Computed values

Compound  Symmetry  Method  Result
monoclinic C4H8CdO6  P2_1/c  HSE06  calculated Eg^dir 6.33 eV; calculated electronic band gap Eg with SOC included 6.33 eV
orthorhombic V4Si2C  Pbam  r²SCAN  average volume per atom 12.2 Å3/atom
inverse Heusler Fe2CrGa  -  r²SCAN  plasma energy ħω_p 4.22 eV; root mean square (RMS) electron velocity on the Fermi surface 3.27 ×10⁵ m/s; electrical resistivity times electron MFP 11.4 ×10⁻¹⁶ Ω m²; degree of transport spin polarisation 50 %
Sr4Pt3Ag  Pmm2  r²SCAN  interband contribution to ε2 at 3 eV 9.4; interband contribution to ε2 at 5 eV 4.3